formula	symmetry	method	result
Na4CuAuAs2	C2/m	DFT (r2SCAN)	net moment 0.0 μB/atom
cesium zinc indium fluoride (CsZn2InF6)	Fm-3m	DFT (r2SCAN)	energy of formation -2.5 eV/atom